First-principles data

compound	space group	system	theory	remark	result
gaseous GaH2(NH2)	-	name: amidodihydridogallium	binary-encounter-Bethe (BEB) theory on G0W0 levels//ωB97X-D3(BJ)	not checked against measurements	electron collisional ionisation rate coefficient in a Maxwellian plasma with kT_e = 2 eV 1.9e-16 m³/s; electron collisional ionisation rate coefficient in a Maxwellian plasma with kT_e = 3 eV 1.5e-15 m³/s; electron collisional ionisation rate coefficient in a Maxwellian plasma with kT_e = 5 eV 9.7e-15 m³/s; electron collisional ionisation rate coefficient in a Maxwellian plasma with kT_e = 10 eV 4.8e-14 m³/s
rock-salt magnesium oxide	-	interstitial H atom, net magnetization 0 μB (q = +1), 1 μB (q = 0)	HISS	one charge is never the lowest (negative U)	mass-weighted structural difference ΔQ = (Σ m$_i$ ΔR_i²)^½ between charge states +1 and 0 2.27 amu^½ Å; largest single-atom relaxation between charge states +1 and 0 0.86 Å
substitutional F on the O site in amorphous In-Ga-O (In:Ga = 1:2)	-	site-averaged	HSE06 (relaxed in HSE06)	a learned potential made the glass; not checked against measurements; a lower hop is often missed; one hop doesn't show how mobile it is; the sites that gave a value needn't be typical	minimum migration barrier for a single F hop in the +1 charge state 1.72 eV
cubic indium phosphide	F-43m	C-for-In substitution, -1 charge state, C displaced from the lattice site on relaxation, without phonon–carrier scattering	PBEsol (partly with r²SCAN force constants) + T-matrix and Boltzmann transport	the same calculation in r2SCAN missed its lab check on dopants that give free carriers; the defect's scattering is probably a little low; rough, as its electronic state depends on the k-points; the force constants are rough	lattice contribution to the thermal conductivity at 300 K with 1 × 10¹⁷ defects per cm³ 50.8 W m⁻¹ K⁻¹; κ$_{ph}$ (T = 300 K, n$_{def}$ = 1 × 10¹⁸ cm⁻³) 47.8 W m⁻¹ K⁻¹; lattice thermal conductivity at 300 K for a defect concentration of 1 × 10¹⁹ cm⁻³ 34.0 W m⁻¹ K⁻¹; k$_{ph}$ (300 K, defect conc. 1e20 cm⁻³) 16.0 W m⁻¹ K⁻¹; lattice thermal conductivity at 300 K for a defect concentration of 1 × 10²¹ cm⁻³ 6.63 W m⁻¹ K⁻¹